First-principles data

Ca3Ti2O7 (space group Cmc21), Co on Ti's site | r2SCAN, against HSE06's band edges | donor ionization energy 2.89 eV | acceptor ionization energy ΔEA from the valence band edge 1.74 eV | depth ΔE of the deepest defect level from the closer of Ec and Ev 1.74 eV
Bi4As2S3 (space group P-3m1), interstitial Si | a hydrogen-like model (on r2SCAN+rVV10's band mass) (remark: a hydrogen-like estimate) | donor ionization energy 0.00 eV | depth ΔE of the deepest defect level from the closer of Ec and Ev 0.02 eV
Mg2Si (space group Fm-3m), point defect H_i | r2SCAN, against HSE06's band edges | donor ionization energy 0.05 eV | depth ΔE of the deepest defect level from the closer of Ec and Ev 0.05 eV | acceptor ionization energy ΔEA from the valence band edge 0.52 eV | E_f(H_i⁺, EF = E_VBM) 1.15 eV
MgBeSn2As4 (space group I-4), point defect Zn_i | r2SCAN+rVV10, against HSE06's band edges | donor ionization energy 0.40 eV | depth ΔE of the deepest defect level from the closer of Ec and Ev 0.40 eV